Simulation summary

tetragonal ordered Mg1.5Cd0.5Cu [P4/mmm]
functional: HSE06
remark: doubtful: it relaxed to a cell whose proportions differ from the given one's by over 8%
mean atomic volume: 17.6 Å^3/atom

PtCo2 [Cmcm]
functional: r2SCAN
mean atomic volume: 12.5 Å^3/atom

θ-aluminium oxide, uniaxial strain ε = +0.8% along [100]
functional: rigid-ion Morse (force field)
strain-induced change in total energy: 0.259 meV atom⁻¹
applied uniaxial stress (σ > 0 for tension): 1.129 GPa

rhombohedral lutetium lead bromide Lu2PbBr2 [R-3m]
functional: rVV10
c33: 35.31 GPa
c44: 12.55 GPa
Poisson's ratio (Hill): 0.278

Ag2CuIn [Imm2]
functional: LDA
remark: doubtful: it includes the strain energy of another functional's geometry
formation energy per atom: 0.03 eV/atom

FeAl [Pm-3m]
functional: r2SCAN
magnetization M: 0.38 μ_B/atom

Ti3Ir2Pd [P4/mmm]
functional: SevenNet-0 (machine-learned potential)
remark: without LO-TO splitting
highest phonon wavenumber at q = 0 (without LO–TO splitting): 245 1/cm

monoclinic VSn2Se4Te2 [C2/m]
functional: HSE06
remark: not the ground state
magnetization M: 0.22 μ_B/atom

tetragonal zirconium cobalt arsenide ZrCo2As2 [I4/mmm]
functional: BLYP
near-Fermi-level density of states (DOS, window half-width ≈ 0.2 eV): 0.643 states/eV per atom
spin polarisation of the electronic states near the Fermi level: -6.65 %
maximum local spin moment: 0.624 μB

Mg2CdZn2Te5 [I-4m2]
functional: OFR2
formation energy per atom: -0.65 eV/atom

LaZrCo2Pb2 [P-3m1]
functional: MACE-MPA-0 (machine-learned potential)
c44: 54.04 GPa
Poisson's ratio (Hill): 0.273
aggregate compressional wave velocity VP: 4.027 km s⁻¹
transverse elastic wave velocity in the polycrystal: 2.249 km s⁻¹
Debye temperature from elastic constants: 263.8 K

WPt2 [I4/mmm]
functional: LDA
formation energy per atom: -0.22 eV/atom

tetragonal copper zinc chloride Cu2ZnCl4 [I-42m]
functional: HISS+SOC
mean atomic volume: 22.8 Å^3/atom

tetragonal magnesium boron nitride (Mg3BN3) [P4/mmm]
functional: MS0
remark: doubtful
direction-averaged hole mass mh (harmonic mean): 1.035 m₀

tetragonal carbon dioxide (CO2) [P42/mnm], 2 GPa
functional: HSE06+D3
calculated lowest direct bandgap: 9.039 eV

orthorhombic sodium silver fluoride Na2AgF3 [Immm]
functional: HSE06
calculated lowest direct bandgap: 4.176 eV

Li2O [P42/mnm], -2.4% biaxial strain in the (110) plane
functional: r2SCAN
(110) out-of-plane strain: 0.628 %

trigonal CsLiTeCl6 [P312], 6 GPa
functional: PBEsol
mean atomic volume: 24.8 Å^3/atom

rhombohedral InAl3AsSb3 [R3m]
functional: r2SCAN
formation energy per atom: -0.30 eV/atom

thortveitite-type indium disilicate, uniaxial strain ε = -1% along [001]
functional: HSE06
calculated lowest direct bandgap: 4.809 eV
strain-induced change in total energy: 0.587 meV atom⁻¹
applied uniaxial stress (σ > 0 for tension): -1.563 GPa

rhombohedral potassium scandium indium bromide KScIn2Br6 [R3]
functional: r2SCAN
mass density: 3.682 g cm⁻³
mean NN distance: 2.831 Å
unit cell dimension a: 8.021 Å
mean distance between the scandium site and the 6 closest atoms: 2.663 Å

tetragonal Al5NP4 [I-4]
functional: PBEsol
directionally averaged long-wavelength refractive index: 2.912

tetragonal Zr4CuGa intermetallic [I422]
functional: PBEsol
mean atomic volume: 19.0 Å^3/atom

trigonal SrCuO6I [P312]
functional: HSE06
maximum local spin moment: 1.096 μB